Calculations on MoCp(CO)2(NO) adsorbed on Mo(321) precovered with 10.8 O per nm² (supercell area of 1.67 nm²) with rev-vdW-DF2 (remark: this method missed its lab check on clean surfaces; it may split as it lands) yield a change in adsorption energy relative to the clean surface (positive = weaker binding) of 3.19 eV.
With rev-vdW-DF2, we obtain for N2 adsorbed on Ru(0001) precovered with 1.3 dmbd per nm² (1.59 nm² cell, dmbd: 2,3-dimethylbutadiene) (remark: this method missed its lab check on clean surfaces; the clean surface's cell may differ in width) a change in adsorption energy relative to the clean surface (positive = weaker binding) of -0.08 eV.
With optB88-vdW//rev-vdW-DF2, we obtain for SiH4 adsorbed on Ru/Si-terminated CsCl-type RuSi(110) precovered with 14.4 Si per nm² (0.97 nm² cell) (remark: the same calculation in rev-vdW-DF2 missed its lab check on clean surfaces; an adsorbed state may be short-lived; it may split as it lands; it binds differently on the clean surface) a change in adsorption energy relative to the clean surface (positive = weaker binding) of 1.09 eV.
With r2SCAN+rVV10//rev-vdW-DF2, we obtain for TiF₄ on γ-TiAl(110), Al-terminated, precovered with F (17.5 nm⁻²) (supercell area of 1.37 nm²) (remark: the same calculation in rev-vdW-DF2 missed its lab check on clean surfaces; the surface itself rearranges; the layer rearranges into a lower form than its reference; an adsorbed state may be short-lived; the layer has a lower arrangement that the search missed; the search may have missed a lower arrangement of the layer; may include a further rebuilding of the surface; the slab's lower magnetic state isn't used; it binds differently on the clean surface) a change in adsorption energy relative to the clean surface (positive = weaker binding) of 2.46 eV.